First-principles data

At the r²SCAN+rVV10 level, rhombohedral FrTlBr2 (No. 166) shows a mean electron mass of 0.44 m_e.

At the r²SCAN+rVV10 level, monoclinic ICl (No. 14) shows a mean electron mass of 1.90 m_e.

At the r²SCAN+rVV10 level, RbYGeS3 (P21/m) shows a mean electron mass of 0.52 m_e.

At the r2SCAN level, stannite-type Cu2CoSiS4 shows a mean electron mass of 3.20 m_e.

According to r²SCAN+rVV10, monoclinic C8H14N4NiO8 (No. 15) has a mean electron mass of 6.40 m_e.

According to r²SCAN+rVV10, trigonal Sr2SnSe3 (No. 164) has a mean electron mass of 0.31 m_e.

At the r2SCAN level, tetragonal K2SrP4O12 (No. 82) shows a mean electron mass of 0.54 m_e.

According to r2SCAN, CaBi2TcO6 (P21/c) has a mean electron mass of 3.00 m_e.

According to r2SCAN, orthorhombic Sr6Fe(CN2)2N3 (No. 18) has a mean electron mass of 1.50 m_e.

According to r2SCAN, tetragonal Li2HgO2 (No. 139) has a mean electron mass of 0.46 m_e.

At the r²SCAN+rVV10 level, orthorhombic Ag2SnTe2Se (No. 36) shows a mean electron mass of 0.07 m_e.

According to r²SCAN+U, tetragonal RbCrF3 perovskite (No. 140) has a mean electron mass of 3.00 m_e.